DFT results

cubic LuTbFe$_{4}$ [F$\bar{4}$3m, cubic] | PET-OMat-S (machine-learned potential) (remark: without LO-TO splitting) | highest-frequency Γ mode without LO–TO splitting: 248 1/cm